AsC2SbY4 in P-6m2 by PET-OMat-S (machine-learned potential) -> formation energy per atom -0.73 eV/atom
ordered Ga0.2Al0.8As in I-4m2 by TPSS (remark: doubtful: it includes the strain energy of another functional's geometry) -> formation energy per atom -0.46 eV/atom
magnesium lead selenide Mg2PbSe4 in I-42m by r²SCAN -> formation energy per atom -0.87 eV/atom
Au2O4SiZn in I-4 by r²SCAN -> formation energy per atom -1.24 eV/atom
scheelite LuNbO4 in I41/a by r²SCAN -> formation energy per atom -3.43 eV/atom
Bi4O4SeTe in Cmmm by rMS-RPBEl -> formation energy per atom -0.74 eV/atom
hafnium oxide HfO2 in Pa-3 by r²SCAN -> formation energy per atom -3.65 eV/atom; vs experiment: HfO2 (phase not stated): formation enthalpy = -1110 kJ/mol, or -3.85 eV/atom
Pb3S4Sb2Te2 in R-3m by rVV10 -> formation energy per atom -0.48 eV/atom
ordered Sn0.2Ge0.8 in R3m by HSE -> formation energy per atom 0.05 eV/atom
intermetallic TaIrCu4 in F-43m by r²SCAN -> formation energy per atom -0.17 eV/atom
YScPdCu in Amm2 by PET-OMat-S (machine-learned potential) -> formation energy per atom -0.56 eV/atom
magnesium platinum palladium germanide MgPtPdGe in Pmmm by HSE (remark: doubtful: it includes the strain energy of another functional's geometry) -> formation energy per atom -0.69 eV/atom
titanium vanadium indium carbide TiVInC in P-3m1 by PET-OMAD-S (machine-learned potential) -> formation energy per atom -0.59 eV/atom
CHfNV in P-6m2 by PET-MAD-S 1.6 (machine-learned potential) -> formation energy per atom -1.09 eV/atom
intermetallic SrPtAl2 in R3m by PET-OMat-S (machine-learned potential) -> formation energy per atom -0.74 eV/atom
intermetallic IrCu2Al3 in Cmmm by r²SCAN+rVV10 -> formation energy per atom -0.50 eV/atom